Computed values

bare Pt(111) surface, one impact of a neutral 6.8 eV Xe atom, incident at 45° from the normal, on a line that passes 1.71 Å from Pt at the top and 0.47 Å from Pt at the top, slab at 0 K, depths below the host's highest atom, negative above it
functional: r2SCAN molecular dynamics
remark: one trajectory, not a mean
depth coordinate of the projectile at time 1.3 fs: -4.38 angstrom
depth coordinate of the projectile at time 24 fs: -3.87 angstrom
depth coordinate of the projectile at time 44.4 fs: -3.40 angstrom
depth coordinate of the projectile at time 64.9 fs: -2.94 angstrom
depth coordinate of the projectile at time 85.6 fs: -2.49 angstrom
depth coordinate of the projectile at time 107.8 fs: -2.08 angstrom